DFT results

O vacancy with added Cl near the amorphous SiO2/amorphous InGaZnO4 interface (model 2) (at a depth of 6.6 Å in amorphous InGaZnO4 from interface 1) was studied in r²SCAN (remark: one site in one model; a nearby site is lower; a lower state of another sort isn't counted; a lower structure may be missing; not checked against measurements), where its binding energy with respect to atomic Cl (positive = exothermic binding) at EF = EV of amorphous InGaZnO4 equals 2.64 eV and its energy required to remove the Cl atom to a free atom, with the Fermi level at midgap of amorphous InGaZnO4 equals 3.40 eV.